Calculations on the gas-phase reaction SbCl2(NMe2) → SbCl2 + NMe2 with PBE0-D3(BJ) yield a R(Sb-N_LG) in the reactant, LG = leaving group of 1.989 Å, a total Wiberg-Mayer bond order to the dissociating ligand of 0.93, a relaxed force constant of the breaking bond of 278 N/m, a QTAIM charge of the leaving ligand in the reactant of -0.46 e and a De (frozen fragment geometries) of 241 kJ/mol.

With PBE0-D3(BJ), we obtain for the gas-phase reaction SbCl3(NMe3) → SbCl3 + NMe3 a R(Sb-N_LG) in the reactant, LG = leaving group of 2.649 Å, a total Wiberg-Mayer bond order to the dissociating ligand of 0.21, a relaxed force constant of the breaking bond of 36 N/m, a QTAIM charge of the leaving ligand in the reactant of 0.09 e and a De (frozen fragment geometries) of 76 kJ/mol.